## In₃PAsSb (space group Pm, #6)
PW91 results
energy of formation: -0.17 eV/atom

## ordered AlTa₀.₅Nb₀.₅O₄ (space group Cm, #8), -3% isotropic strain within the (001) plane
DFT-LDA results
remark: doubtful
hole mass (harmonic mean over directions): 2.953 m_e

## MnFe2Pd4Ni5 (space group P4mm), -3.6% biaxial strain in the (110) plane
DFT (PBEsol) results
lattice constant a: 3.716 Å
lattice constant c: 10.31 Å
density: 10.37 g/cm³
mean distance to the nearest neighbour: 2.470 Å
shortest distance from Fe to its first shell of neighbours: 2.387 Å
longest distance from Fe to its first shell of neighbours: 2.722 Å

## Si₆Ge₅Sn (space group P3m1, #156), -1% [0001] uniaxial strain
DFT (PBEsol) results
volume: 22.1 Å³/atom

## SnPbSi₂P₂As₂ (space group Cm, #8)
DFT (PBEsol) results
density of states within about 0.4 eV of the Fermi level: 0.364 states/eV per atom

## lithium titanium oxide Li₄TiO₄ (space group Cmcm, #63), under uniaxial strain of +1% in the [001] direction, other dimensions fixed
DFT-LDA results
remark: doubtful
hole mass (harmonic mean over directions): 1.998 m_e

## ordered AlP₀.₅As₀.₂₅Sb₀.₂₅ (space group Pmm2, #25), +1% [010] uniaxial strain
SevenNet-l3i5 (machine-learned potential) results
energy relative to the unstrained cell: 0.625 meV/atom
uniaxial stress, positive in tension: 0.849 GPa

## cobalt nickel fluoride CoNiF₄ (space group Cmmm, #65)
LDA+U results
net moment: 0.17 μB/atom